compound & space group & system & theory & remark & result \\
\hline
Li4Cl3Br & Pm-3m, no. 221 & +2.4% biaxial strain in the (001) plane & r2SCAN meta-GGA & without LO-TO splitting & highest zone-center phonon 328 cm-1 \\
LiNi2P2 & I4/mmm, no. 139 & - & optB88-vdW & without LO-TO splitting & highest zone-center phonon 463 cm-1 \\
MgHg2Se2Te & Imm2, no. 44 & - & HSE06 hybrid DFT & - & volume 30.5 Å³/atom \\
Ti3AlCo4 & Im-3m, no. 229 & - & PET-OMat-S (machine-learned potential) & - & transverse speed of sound in a polycrystal 3.566 km/s; elastic Debye temperature 504.7 K \\
TiTaAu & P4/nmm, no. 129 & - & DFT-LDA & - & formation energy -0.32 eV/atom \\
HfZr3N2 & Amm2, no. 38 & - & r2SCAN meta-GGA & - & density of states within about 0.2 eV of the Fermi level 0.425 states/eV per atom \\
Mg2TiAl & P4/mmm, no. 123 & - & HSE06 hybrid DFT & - & formation energy -0.06 eV/atom \\
ZrTiNbN3 & P312, no. 149 & - & mBEEF & - & volume 11.0 Å³/atom \\
Al4N3P & Cm, no. 8 & +1.5% shear strain between [010] and [100] & GAM & - & energy relative to the unstrained cell 0.807 meV/atom; shear stress 1.349 GPa \\
strontium scandate & C2/m, no. 12 & - & HSE06+BSE & - & binding energy of the lowest direct exciton 1.016 eV; energy of the lowest bright exciton 4.338 eV; refractive index at 589 nm with excitons 2.010 \\
CdHe2TiF6 & Fm-3m, no. 225 & - & SevenNet-l3i5 (machine-learned potential) & without LO-TO splitting & highest zone-center phonon 630 cm-1 \\
Zn3CdO2S2 & C2, no. 5 & - & DFT (PBEsol) & doubtful & mean electronic relative permittivity 6.355; long-wavelength refractive index (mean over directions) 2.521 \\
Sc2HfPd & P4/mmm, no. 123 & - & PET-OMat-S (machine-learned potential) & - & lowest optical phonon at the zone centre (negative if imaginary) 96.16 cm⁻¹ \\
BaMg2As2O8 & R-3 & at 6 GPa & DD-r²SCANH & - & computed smallest direct gap 7.628 eV \\
MgY4Zn2Al & R-3m, no. 166 & - & r2SCAN meta-GGA & - & resistivity from phonons at 300 K (in the basal plane) 46.51 μΩ cm; resistivity from phonons at 300 K (along c) 51.91 μΩ cm; electron-phonon coupling constant λ 0.433; electrons' mean free path at 300 K 3.473 nm \\
Y3ZrTi2N6 & C2/m, no. 12 & - & vdW-DF3-opt1 & - & volume 12.1 Å³/atom \\
SrLaZn2Ga2 & P-3m1 & - & DFT-LDA & - & formation energy -0.48 eV/atom \\
Rb2AuF & R-3m, no. 166 & - & HSE06+BSE & - & binding energy of the lowest direct exciton 0.973 eV; energy of the lowest bright exciton 2.154 eV \\
K2CdBrCl3 & Cm, no. 8 & - & PET-OMAD-S (machine-learned potential) & - & transverse speed of sound in a polycrystal 1.657 km/s; elastic Debye temperature 180.4 K \\
LiTiNO & Pmmn, no. 59 & - & BLYP & - & formation energy -2.27 eV/atom \\
HfMoGa & I4mm, no. 107 & - & DFT-LDA & - & volume 16.4 Å³/atom \\
BaY2ZnSe5 & I4/mcm & - & DFT (PBEsol) & - & hole mass (harmonic mean over directions) 0.518 m_e; shear modulus (Hill average) 28.67 GPa; Young's modulus (Hill average) 74.24 GPa; elastic constant C11 91.01 GPa; elastic constant C12 46.50 GPa \\
WMo2S2Se4 & Cm, no. 8 & +2.4% uniaxial strain along [010] & r²SCAN+D3(BJ) & - & lowest optical phonon at the zone centre (negative if imaginary) 95.90 cm⁻¹ \\
CoPt5Ni2 & I4/mmm, no. 139 & - & r2SCAN meta-GGA & - & density of states within about 0.4 eV of the Fermi level 0.837 states/eV per atom; spin polarisation near the Fermi level -39.09 %; highest zone-centre vibration of the computed cell 235.5 cm⁻¹; largest spin moment on one atom 2.278 μB; energy of mixing from Co3Ni and Pt3Ni in the Pm-3m structure -49.65 meV/atom \\